* hydroxylated β-Ga2O3(010), with 5.8 terminal OH and 5.8 bridging OH per nm², C atom (in C2H6GaO3; bonded to 3 H and O) of the adsorbed product of the step O-GaMe2* + O3 → O-GaMe(OOOMe)* (earlier: GaMe3 binds at O-H and loses Me as CH4), coverage 0.73 per nm²: r2SCAN+rVV10 (remark: the product may have lower forms) interatomic distance between bonded C and H atoms 1.09 Å, interatomic distance between bonded C and O atoms 1.43 Å, z coordinate relative to the highest non-hydrogen atom of the slab without adsorbate 2.0 Å
* bare (110) surface of GaAs, etch step (*As)2(*AsF)GaF → the surface without it + GaF(g) (GaF leaving; once the site has reacted with 1 F2), simulation cell of 1.35 nm²: rev-vdW-DF2//r2SCAN+rVV10 (remark: not checked against measurements; it's only for a move to another site) reaction energy to the adsorbed products, before desorption 1.09 eV